r²SCAN predicts that Al2AsSb [R3m, no. 160] (+1.5% biaxial strain parallel to (0001)) has a volume of 27 Å³/atom.